tetragonal Au4TiMg (P4/mmm) by HSE12s => calculated band gap 0.00 eV
Nb3Ti3GeSi2, thin (10-10)-oriented layer, around 12 Å in thickness, indices relative to the ordered structure's axes, outermost Si exchanged for Pb by DFT (PBEsol) => calculated band gap 0.00 eV
triclinic KSeO4F (P-1) by DFT (PBEsol) => calculated band gap 2.93 eV
Ag2Cu (P4/nmm), (110) surface, 8.0 Å film by DFT (PBEsol) => calculated band gap 0.00 eV
monoclinic ordered Hf0.6Zr0.4S0.2Se1.8 (Cm), freestanding sheet, 1-layer by optB88-vdW => calculated band gap 0.61 eV
AlB2-type TaB2 (10-11) (P6/mmm), d_slab = 4.1 Å by v2-sregTM => calculated band gap 0.00 eV [measured: bulk TaB2 (P6/mmm): band gap 0 eV (metallic, no gap)]
rhombohedral ordered SrZn0.25Hg0.75O2 (R-3m) by hybrid DFT (HSE06) => calculated band gap 3.90 eV
ScOCl (Pmmn), sheet, 1 layer by rVV10 => calculated band gap 4.22 eV
In5P2Sb3, (010) film, about 9 Å thick (on the ordered crystal's own axes), with Al for the outermost In by DFT (r2SCAN) => calculated band gap 0.00 eV
rhombohedral Al4Ni2IrRu (R-3m) by DFT (LDA) => calculated band gap 0.00 eV
LaAuAs (P3m1), (11-20) surface, 6.6 Å film by hybrid DFT (HSE06) => calculated band gap 0.00 eV
monoclinic MnIr2Te6 (C2/m) by HSEsol => calculated band gap 0.00 eV
tetragonal Mn2Rb3Br7 (100) (I4/mmm), d_slab = 7.9 Å by hybrid DFT (HSE06) (remark: not the ground state) => calculated band gap 3.20 eV
tetragonal Ag4BaSb2 (100) (P4_2/mnm), d_slab = 8.5 Å by HISS => calculated band gap 0.00 eV
MgAuBiTe3 (P21/m) by HSE12s => calculated band gap 0.00 eV
Be4Sn4P4BiSb3 (P1) by AM05 (remark: doubtful: the gap is so narrow that the bands may be crossed or inverted) => calculated band gap 0.07 eV